{"formula": "Cs2PaS3", "sg": "Cmcm, orthorhombic", "xc": "r²SCAN+rVV10", "magnetisation [T]": 0.052}
{"formula": "K2NpTe3", "sg": "C2/m, monoclinic", "xc": "r²SCAN+rVV10 shifted to the HSE06 gap", "calculated onset above band gap [eV]": 0.07, "onset of direct absorption at 10 per μm [eV]": 2.01, "direct absorption at 589 nm [per μm]": 18, "efficiency of an ideal solar cell 0.5 μm thick by direct absorption [%]": 25.7}
{"formula": "Hf2ZrGaN", "sg": "Cmcm, orthorhombic", "xc": "r2SCAN meta-GGA", "unscreened plasma energy of free electrons [eV]": 4.12, "least unscreened plasma energy over polarisations [eV]": 2.39, "lowest plasmon [eV]": 16.62, "sunlight absorbed by an opaque piece [%]": 48, "daylight through a 10 nm film [%]": 28, "width of hyperbolic range [eV]": 0.00}
{"formula": "Co2RhTe6", "sg": "C2/m, monoclinic", "xc": "r2SCAN meta-GGA", "wavelength (dip in reflectance) [nm]": 440, "reflectance (dip in reflectance) [%]": 50}
{"formula": "VCr2Ir3", "sg": "Cmmm, orthorhombic", "xc": "r2SCAN meta-GGA", "shear modulus [GPa]": 151, "Young's modulus [GPa]": 380, "Poisson ratio": 0.26, "density [g/cm³]": 14.9, "hydrostatic bulk modulus [GPa]": 259, "universal anisotropy index": 0.55}
{"formula": "ordered Mg0.5Cd0.5Br2", "sg": "R-3m, rhombohedral", "xc": "r²SCAN+rVV10", "electrons per atom (filled shells, Cd 4d)": 10, "band centre from the valence band top (filled shells, Cd 4d) [eV]": -7.00, "electrons per atom (filled shells, Br 4p)": 5.6, "band centre from the valence band top (filled shells, Br 4p) [eV]": -1.53}
{"formula": "OsC6N4H8Cl4", "sg": "P-1, triclinic", "xc": "HSE06 hybrid DFT", "calculated least direct gap [eV]": 1.83}
{"formula": "ScPtZnAl", "sg": "F-43m", "xc": "r2SCAN meta-GGA", "mean Bader charge (Sc) [e]": 1.55, "mean Bader charge (Pt) [e]": -2.55, "mean Bader charge (Zn) [e]": -0.41, "mean Bader charge (Al) [e]": 1.41}
{"formula": "Ru2PdPt8", "sg": "C2/m, monoclinic", "xc": "r2SCAN meta-GGA", "mean Bader basin volume (Ru) [Å³]": 13.0, "mean Bader basin volume (Pd) [Å³]": 13.7, "mean Bader basin volume (Pt) [Å³]": 15.6}
{"formula": "TaNiSi", "sg": "P21/m, monoclinic", "xc": "r2SCAN meta-GGA", "plasma frequency [eV]": 1.73, "rms Fermi velocity [×10⁵ m/s]": 1.65, "resistivity times mean free path [×10⁻¹⁶ Ω m²]": 29.8, "lowest plasma frequency [eV]": 1.40, "highest plasma frequency [eV]": 1.92, "resistivity times mean free path along best axis [×10⁻¹⁶ Ω m²]": 23.2}
{"formula": "Tm2GeI2", "sg": "R-3m", "xc": "r²SCAN+rVV10", "mean Bader basin volume (Tm) [Å³]": 16.4, "mean Bader basin volume (Ge) [Å³]": 33.0, "mean Bader basin volume (I) [Å³]": 44.8}
{"formula": "Rh2Te2BrCl", "sg": "Cm", "xc": "r²SCAN+rVV10", "nearest neighbours (Rh–Cl) [Å]": 2.54, "nearest neighbours (Rh–Te) [Å]": 2.56, "nearest neighbours (Rh–Br) [Å]": 2.62}
{"formula": "ScZr3Zn8", "sg": "R3m", "xc": "r2SCAN meta-GGA", "shear modulus [GPa]": 68.4, "Young's modulus [GPa]": 169, "Poisson ratio": 0.24, "density [g/cm³]": 7.03, "hydrostatic bulk modulus [GPa]": 107, "universal anisotropy index": 0.01}
{"formula": "Ba5MnN5", "sg": "C2/m, monoclinic", "xc": "r2SCAN meta-GGA", "gap slope with pressure [meV/GPa]": -10.0, "calculated gap slope with log volume [eV]": 0.35, "calculated least direct gap slope with log volume [eV]": 0.65, "log moment slope with log volume": 0.17, "hydrostatic bulk modulus [GPa]": 35.2}
{"formula": "LiInSnCl6", "sg": "P-31c, trigonal", "xc": "HSE06 hybrid DFT", "calculated band gap [eV]": 3.27}
{"formula": "Sr3CuSb2O9", "sg": "C2/m, monoclinic", "xc": "r²SCAN+U", "mean spins with what they induce (Cu) [μB]": 1}